CuIn2PS2 (space group I-4m2) by PBEsol → Voigt–Reuss–Hill shear modulus 27.48 GPa, Hill Young's modulus E$_H$ 73.13 GPa, elastic stiffness c11 121.5 GPa, elastic stiffness c12 36.86 GPa, elastic stiffness c13 59.97 GPa, elastic stiffness c33 91.52 GPa
CsAuBr₆ (space group #148) by r²SCAN → formation energy -0.69 eV/atom
CaPbSe$_2$ (space group No. 166) by PET-OMat-S (machine-learned potential) → average volume per atom 28.5 Å³/atom
Al5N4As (space group I-4m2) by PET-OMAD-S (machine-learned potential) → softest optical mode frequency at q = 0 (negative if unstable) 107.1 1/cm
carbon ditelluride (space group No. 205) by r2SCAN+D3(BJ) → average volume per atom 36.0 Å³/atom
MoWAl (space group No. 42) by HSE06 → average volume per atom 15.4 Å³/atom
VNi$_6$Bi (space group No. 123), ε$_{biax}$ = -3% in the (001) plane by HSE06 → softest optical mode frequency at q = 0 (negative if unstable) -50.93 1/cm
Sn3C5 (space group P-43m) by MS0 → density of states within about 0.4 eV of the Fermi energy 0.232 states/eV per atom, ΔE$_{mix}$ vs. Fd$\bar{3}$m C and Fd$\bar{3}$m Sn 1268 meV atom⁻¹